Simulation summary

a-In-Zn-O (cation ratio In:Zn = 1:2), O atom (bonded to 2 In and 2 Zn; 4.00 Å from the defect) at interstitial H (charge -1; as H on metal; nearest metals Zn at 1.6 Å, In at 1.9 Å, Zn at 2.1 Å, Zn at 2.6 Å and Zn at 3.2 Å) / DFT (r2SCAN) (remark: such values missed their lab check; a learned potential made the glass; usually not the lowest form at this charge) / ¹⁷O quadrupole coupling constant (C_Q) 2.04 MHz / asymmetry parameter of the nuclear quadrupole interaction 0.63
a-In-Ga-O (cation ratio In:Ga = 2:1), O atom (neighbours In at 2.10 Å (which has 6 O), In at 2.18 Å (6 O), In at 2.20 Å (4 O), In at 2.22 Å (6 O); 2.53 Å from the defect) at interstitial H (charge -1; as H on metal; nearest metals In at 1.8 Å, In at 2.3 Å, Ga at 2.5 Å, In at 3.2 Å and Ga at 3.5 Å) / DFT (r2SCAN) (remark: such values missed their lab check; a learned potential made the glass; usually not the lowest form at this charge) / ¹⁷O quadrupole coupling constant (C_Q) -1.67 MHz / asymmetry parameter of the nuclear quadrupole interaction 0.52
amorphous-phase Ga2O3, O atom (bonded to 3 Ga at 1.87 to 1.88 Å), pristine, quenched model 5 / DFT (r2SCAN) (remark: such values missed their lab check; a learned potential made the glass) / ¹⁷O quadrupole coupling constant (C_Q) 4.75 MHz / asymmetry parameter of the nuclear quadrupole interaction 0.31
amorphous In-Ga-Zn oxide (In:Ga:Zn = 1:3:6), O atom (neighbours Zn at 1.97 Å (which has 4 O), Zn at 2.04 Å (4 O), In at 2.09 Å (5 O), In at 2.33 Å (6 O); 2.45 Å from the defect) at an O vacancy (charge 0; the missing O was bonded to 1 Ga and 3 Zn; nearest metals Ga at 1.4 Å, Zn at 1.7 Å, Zn at 1.8 Å, Zn at 2.5 Å and Zn at 3.5 Å) / LAK on r2SCAN geometries (remark: such values missed their lab check; a learned potential made the glass) / ¹⁷O quadrupole coupling constant (C_Q) -1.30 MHz / asymmetry parameter of the nuclear quadrupole interaction 0.73
a-In–Ga–Zn–O with cation ratio In:Ga:Zn = 2:3:1, O atom (bonded to 3 In and 1 Zn at 1.96 to 2.20 Å), pristine, quenched model 7 / DFT (r2SCAN) (remark: such values missed their lab check; a learned potential made the glass) / ¹⁷O quadrupole coupling constant (C_Q) -2.46 MHz / asymmetry parameter of the nuclear quadrupole interaction 0.22
a-In-Zn-O (cation ratio In:Zn = 2:1), O atom (bonded to 3 In and 1 Zn; 3.75 Å from the defect) at interstitial H (charge -1; as a hydroxyl; nearest metals Zn at 2.2 Å, In at 2.3 Å, In at 2.4 Å, In at 2.6 Å and Zn at 2.7 Å) / LAK on r2SCAN geometries (remark: such values missed their lab check; a learned potential made the glass; it may ionize in a larger cell; metals trap two of the electrons, and in HSE06 such forms are almost never as stable as charge +1; includes a lasting rearrangement of the glass) / ¹⁷O quadrupole coupling constant (C_Q) 1.89 MHz
a-In–Ga–Zn–O with cation ratio In:Ga:Zn = 3:1:1, O atom (bonded to 1 In, 1 Ga and 1 Zn; 3.52 Å from the defect) at interstitial H (charge -1; as a hydroxyl; nearest metals In at 2.7 Å, In at 2.7 Å, In at 2.7 Å, In at 2.8 Å and Ga at 3.1 Å) / HSE06 on r2SCAN geometries (remark: such values missed their lab check; a learned potential made the glass; metals trap two of the electrons, and in HSE06 such forms are almost never as stable as charge +1; includes a lasting rearrangement of the glass) / ¹⁷O quadrupole coupling constant (C_Q) 4.73 MHz
a-In-Ga-O (cation ratio In:Ga = 1:5), O atom (bonded to 1 In and 2 Ga at 1.84 to 2.11 Å), pristine, quenched model 5 / HSE06 on r2SCAN geometries (remark: such values missed their lab check; a learned potential made the glass) / ¹⁷O quadrupole coupling constant (C_Q) 4.26 MHz
amorphous Ga-Zn oxide (Ga:Zn = 5:1), O atom (bonded to 3 Ga and 1 Zn; 2.79 Å from the defect) at an O vacancy holding one H (charge +1; as H on metal; the missing O was bonded to 3 Ga and 1 Zn; nearest metals Ga at 1.7 Å, Ga at 2.1 Å, Ga at 2.3 Å, Zn at 2.8 Å and Ga at 3.5 Å) / DFT (r2SCAN) (remark: such values missed their lab check; a learned potential made the glass) / ¹⁷O quadrupole coupling constant (C_Q) -2.55 MHz / asymmetry parameter of the nuclear quadrupole interaction 0.71
a-In-Ga-O (cation ratio In:Ga = 1:2), O atom (bonded to 1 In and 2 Ga at 1.83 to 2.16 Å), pristine, quenched model 3 / HSE06 on r2SCAN geometries (remark: such values missed their lab check; a learned potential made the glass; the sign means little, as η is near 1) / ¹⁷O quadrupole coupling constant (C_Q) 4.67 MHz
a-In–Ga–Zn–O with cation ratio In:Ga:Zn = 4:1:1, O atom (bonded to 2 In and 1 Ga; 3.17 Å from the defect) at interstitial H (charge -1; as a hydroxyl; nearest metals Ga at 2.5 Å, Ga at 2.5 Å, In at 2.6 Å, In at 2.7 Å and In at 2.8 Å) / LAK on r2SCAN geometries (remark: such values missed their lab check; a learned potential made the glass; the structure isn't a minimum in HSE06; metals trap two of the electrons, and in HSE06 such forms are almost never as stable as charge +1) / ¹⁷O quadrupole coupling constant (C_Q) 4.80 MHz
a-In–Ga–Zn–O with cation ratio In:Ga:Zn = 2:1:2, O atom (bonded to 1 In, 2 Ga and 1 Zn; 2.57 Å from the defect) at an O vacancy with one H 3.5 Å away (charge -1; as H on metal; the missing O was bonded to 2 In and 1 Zn; the metals nearest to the vacant site are In at 1.6 Å, Zn at 1.7 Å, Zn at 1.8 Å, In at 3.6 Å and Zn at 4.0 Å) / HSE06 on r2SCAN geometries (remark: such values missed their lab check; a learned potential made the glass; metals trap two of the electrons, and in HSE06 such forms are almost never as stable as charge +1) / ¹⁷O quadrupole coupling constant (C_Q) 1.87 MHz
a-In–Ga–Zn–O with cation ratio In:Ga:Zn = 3:2:1, O atom (bonded to 2 In and 1 Ga; 2.85 Å from the defect) at an O vacancy holding one H (charge +1; as H on metal; the missing O was bonded to 1 In, 1 Ga and 2 Zn; nearest metals Ga at 1.9 Å, Zn at 2.3 Å, In at 2.5 Å, Zn at 2.6 Å and Ga at 3.2 Å) / LAK on r2SCAN geometries (remark: such values missed their lab check; a learned potential made the glass; includes a lasting rearrangement of the glass) / ¹⁷O quadrupole coupling constant (C_Q) 4.87 MHz
a-In–Ga–Zn–O with cation ratio In:Ga:Zn = 1:4:1, O atom (bonded to 1 In and 2 Ga at 1.87 to 2.12 Å), pristine, quenched model 6 / DFT (r2SCAN) (remark: such values missed their lab check; a learned potential made the glass) / ¹⁷O quadrupole coupling constant (C_Q) 4.79 MHz / asymmetry parameter of the nuclear quadrupole interaction 0.31
a-In-Ga-O (cation ratio In:Ga = 3:1), O atom (bonded to 2 In and 1 Ga; 2.84 Å from the defect) at an O vacancy (charge 0; the missing O was bonded to 2 In and 2 Ga; nearest metals Ga at 1.7 Å, In at 2.3 Å, Ga at 2.4 Å, In at 2.5 Å and Ga at 3.5 Å) / LAK on r2SCAN geometries (remark: such values missed their lab check; a learned potential made the glass; the structure isn't a minimum in HSE06; it may ionize in a larger cell) / ¹⁷O quadrupole coupling constant (C_Q) 5.21 MHz
amorphous-phase In2O3, O atom (bonded to 4 In; 3.07 Å from the defect) at an O vacancy (charge 0; the missing O was bonded to 4 In; nearest metals In at 2.0 Å, In at 2.1 Å, In at 2.3 Å, In at 2.8 Å and In at 3.4 Å) / LAK on r2SCAN geometries (remark: such values missed their lab check; a learned potential made the glass; the structure isn't a minimum in HSE06; it may ionize in a larger cell) / ¹⁷O quadrupole coupling constant (C_Q) 1.74 MHz